Computed values

Ba₂YZrO₆ (C2/m), 5 GPa; r²SCAN; lattice parameter along the a axis 10.38 Å; unit cell dimension b 5.981 Å; unit cell dimension c 6.052 Å; calculated density 5.974 g/cm³; average nearest-neighbour interatomic distance 2.210 Å; shortest center-to-vertex distance in the Zr coordination polyhedron 2.080 Å
Zr6FeSb2 (P-62m); HSE; DOS near EF (about ±0.2 eV) 0.569 states/eV per atom
Ti2Co4CuRh (P4/mmm), at 5 GPa; GGA-PBEsol; DOS near EF (about ±0.4 eV) 1.020 states/eV per atom; spin polarization near EF -18.48 %; highest spin moment of any atom 0.604 Bohr magnetons
Co2Pd2Cu (I4mm); HSE (remark: doubtful: it includes the strain energy of another functional's geometry); formation energy per atom -0.06 eV per atom
MnFeB₈ (P2/m); HSEsol; volume 7.0 Å³ per atom
Y₄SnPTe₂ (P2/m), P2/m ordering, 46% unlike pairs; r²SCAN; lattice parameter along the a axis 7.415 Å; unit cell dimension b 4.267 Å; unit cell dimension c 7.521 Å; calculated density 5.617 g/cm³; average nearest-neighbour interatomic distance 2.964 Å
KSc₂NbO₆ (R3); GGA-PBEsol (remark: doubtful); orientationally averaged effective hole mass (harmonic average) 1.897 m0
Al₆NP₄As (P3m1), 4 GPa; HSE; calculated band-gap energy 1.08 eV